First-principles data

We ran r2SCAN meta-GGA on Cu6SnWSe4S4 [Imm2] and found that its average volume per atom is 21.1 Å³ per atom.